First-principles data

Formula	Symmetry	System	Functional	Remark	Result
rutile GeO<sub>2</sub>	P4<sub>2</sub>/mnm	N-Al pair (N<sub>O</sub>–Al<sub>Ge</sub>), charge +1, spin 1/2, about C1 symmetry, nucleus: O with 1 N at 1.42 Å, 1 Al at 1.97 Å and 1 Ge at 2.03 Å, 1.42 Å from the atom with the most spin	r²SCAN on HSE06 geometries	this charge is never the stable one; in a test radical the isotropic part was over 25% off the all-electron value	a<sub>iso</sub>(¹⁷O) -17.3 MHz; anisotropic part b of the ¹⁷O hyperfine interaction (A∥ = a<sub>iso</sub> + 2b) -13.7 MHz
monoclinic HfO2	P21/c	F on O's site next to Nb on Hf's site, charge +1, spin 1/2, on the O site with 3 Hf at a mean 2.08 Å, about C1 symmetry, nucleus: O with 1 Nb at 2.14 Å and 3 Hf at 2.14 to 2.26 Å, 2.14 Å from the atom with the most spin	DD-PBE0 on HSE06 geometries	-	a<sub>iso</sub>(¹⁷O) 0.21 MHz; anisotropic part b of the ¹⁷O hyperfine interaction (A∥ = a<sub>iso</sub> + 2b) -4.35 MHz; eQV_zz/h at the ¹⁷O nucleus -0.97 MHz; integrated spin magnetization in the atom's Voronoi volume 0.032 electrons
sapphire (Al<sub>2</sub>O<sub>3</sub>)	-	Co at the Al position, charge -2, spin 1, about C3 symmetry, nucleus: O with 3 Al at 1.77 to 1.87 Å and 1 Co at 2.04 Å, 2.04 Å from the atom with the most spin, mean of 3 alike	hybrid DFT (HSE06)	-	a<sub>iso</sub>(¹⁷O) -13.2 MHz; anisotropic part b of the ¹⁷O hyperfine interaction (A∥ = a<sub>iso</sub> + 2b) -2.50 MHz; eQV_zz/h at the ¹⁷O nucleus 2.25 MHz; electric field gradient asymmetry parameter 0.68; integrated spin magnetization in the atom's Voronoi volume 0.015 electrons; N<sub>s</sub>↑ − N<sub>s</sub>↓ in the atom's PAW sphere 0.003 electrons
HfSiO<sub>4</sub>	I4<sub>1</sub>/amd	Cu at the Hf position, charge 0, spin 3/2, about Cs symmetry, nucleus: O with 1 Si at 1.67 Å and 1 Hf at 2.15 Å, 2.88 Å from the atom with the most spin	hybrid DFT (HSE06)	a lower, rearranged state exists; the ground state is unsure	a<sub>iso</sub>(¹⁷O) -16.9 MHz; anisotropic part b of the ¹⁷O hyperfine interaction (A∥ = a<sub>iso</sub> + 2b) -39.2 MHz; eQV_zz/h at the ¹⁷O nucleus -12.9 MHz; electric field gradient asymmetry parameter 0.67; integrated spin magnetization in the atom's Voronoi volume 0.746 electrons; N<sub>s</sub>↑ − N<sub>s</sub>↓ in the atom's PAW sphere 0.012 electrons